DFT results

## lone Ta ad-atom on Rh(100)
transition-state theory on r²SCAN+rVV10 results
remark: this method missed its lab check on barriers; the adatom is metastable, as it's lower once it enters or rearranges the surface; the program warned about an electronic state; the prefactor is assumed, and may be tenfold off
rate per path of exchange with a surface atom (25 °C): 8e-08 s⁻¹
rate per path of exchange with a surface atom (100 °C): 0.00063 s⁻¹
rate per path of exchange with a surface atom (250 °C): 17 s⁻¹
rate per path of exchange with a surface atom (400 °C): 5100 s⁻¹

## lone Ag ad-atom on Al(100)
transition-state theory on r²SCAN+rVV10 results
remark: this method missed its lab check on barriers; the prefactor is assumed, and may be tenfold off
rate per path of exchange with a surface atom (25 °C): 12000 s⁻¹
rate per path of exchange with a surface atom (100 °C): 580000 s⁻¹
rate per path of exchange with a surface atom (250 °C): 4.9e+07 s⁻¹
rate per path of exchange with a surface atom (400 °C): 5.7e+08 s⁻¹

## lone Nb ad-atom on Ni(100)
transition-state theory on RPBE results
remark: the same calculation in r2SCAN+rVV10 missed its lab check on barriers; the prefactor is assumed, and may be tenfold off
rate per path of exchange with a surface atom (25 °C): 0.012 s⁻¹
rate per path of exchange with a surface atom (100 °C): 9.5 s⁻¹
rate per path of exchange with a surface atom (250 °C): 19000 s⁻¹
rate per path of exchange with a surface atom (400 °C): 1.3e+06 s⁻¹

## a single Hf adatom on Mo(211)
transition-state theory on r²SCAN+rVV10 results
remark: this method missed its lab check on barriers; the program warned about an electronic state; the slab's magnetism may be an artefact; the prefactor is assumed, and may be tenfold off
rate per path of exchange with a surface atom (25 °C): 5.6e-15 s⁻¹
rate per path of exchange with a surface atom (100 °C): 1.2e-09 s⁻¹
rate per path of exchange with a surface atom (250 °C): 0.0014 s⁻¹
rate per path of exchange with a surface atom (400 °C): 3.2 s⁻¹